Calculated properties

Rb$_2$TeO$_3$ (rubidium tellurite) in C2/m
functional: r²SCAN+rVV10
net moment: 0.00 μB per atom